## rhombohedral Na$_{2}$Mg$_{2}$CO in No. 160
DFT (PBE) results
E$_{form}$: -0.2 eV/atom

## LaLuO3 in P3m1
SevenNet-0+D3(BJ) (machine-learned potential) results
E$_{form}$: -3.6 eV/atom

## trigonal tantalum carbide in No. 156
rVV10 results
E$_{form}$: 0.6 eV/atom
expt.: TaC (Fm-3m): formation enthalpy -144.1 kJ/mol (298 K)

## Ga4TeSeS2 in P3m1, trigonal
PBE+D3(BJ) results
E$_{form}$: -0.5 eV/atom

## monoclinic Ge$_{2}$Bi$_{2}$S$_{2}$Te$_{3}$ in No. 8
PET-OMat-S (machine-learned potential) results
E$_{form}$: -0.1 eV/atom

## trigonal lithium niobite in No. 156
DFT (PBE) results
remark: doubtful: it includes the strain energy of another functional's geometry
E$_{form}$: -2.2 eV/atom

## orthorhombic Hf$_{2}$ZrTaO$_{8}$ in No. 38
MACE-MPA-0 (machine-learned potential) results
E$_{form}$: -3.4 eV/atom

## tetragonal CdHgSe$_{2}$ in No. 115
r2SCAN meta-GGA results
E$_{form}$: -0.5 eV/atom

## trigonal silicon diselenide in No. 164
PBEsol+D3 results
E$_{form}$: -0.4 eV/atom
expt.: SiSe2 (phase not stated): formation enthalpy -177.6 kJ/mol (single crystal, 298.15 K, fluorine combustion calorimetry)

## hexagonal WZrS$_{4}$ in No. 187
PET-MAD-S 1.6 (machine-learned potential) results
remark: doubtful: it includes the strain energy of another functional's geometry
E$_{form}$: -1.2 eV/atom

## monoclinic ScYTa$_{2}$O$_{8}$ in No. 5
revPBE results
remark: doubtful: it includes the strain energy of another functional's geometry
E$_{form}$: -3.1 eV/atom

## InGaAl2Sb4 in Pm, monoclinic
MACE-MPA-0 (machine-learned potential) results
E$_{form}$: -0.1 eV/atom

## AlB2-type zirconium diboride
PET-OMat-S (machine-learned potential) results
E$_{form}$: -1.0 eV/atom
expt.: formation enthalpy -322.59 kJ/mol (298 K)

## MgCd3S2Se2 in Cm
PET-OMAD-S (machine-learned potential) results
E$_{form}$: -0.8 eV/atom

## trigonal GeBi$_{2}$Sb$_{2}$Te$_{7}$ in No. 156
rVV10 results
E$_{form}$: -0.2 eV/atom

## hexagonal HfWN$_{2}$ in No. 187
DFT (PBEsol) results
E$_{form}$: -1.1 eV/atom

## 3C-silicon carbide in No. 216
DFT-LDA results
remark: doubtful: it includes the strain energy of another functional's geometry
E$_{form}$: -0.3 eV/atom
expt.: formation enthalpy -65.3 kJ/mol (β, cubic, 298 K)

## BaCaAg2Si2 in Pmm2
PET-MAD-S 1.6 (machine-learned potential) results
E$_{form}$: -0.3 eV/atom

## orthorhombic YSc$_{4}$N$_{5}$ in No. 71
PET-OMAD-S+D3(BJ) (machine-learned potential) results
E$_{form}$: -2.2 eV/atom

## monoclinic Pb$_{3}$Hf$_{2}$SnO$_{9}$ in No. 6
r2SCAN meta-GGA results
E$_{form}$: -2.4 eV/atom

## orthorhombic TaVSe$_{5}$ in No. 65
DFT-LDA results
remark: doubtful: it includes the strain energy of another functional's geometry
E$_{form}$: -0.1 eV/atom

## monoclinic Zr$_{4}$Bi$_{5}$P$_{3}$ in No. 6
DFT (PBE) results
remark: doubtful: it includes the strain energy of another functional's geometry
E$_{form}$: -0.5 eV/atom

## monoclinic PdNiSn$_{2}$ in No. 11
DFT (PBEsol) results
remark: doubtful: it includes the strain energy of another functional's geometry
E$_{form}$: -0.4 eV/atom

## zirconium pentatelluride, two-dimensional crystal
DFT (PBEsol) results
E$_{form}$: -0.5 eV/atom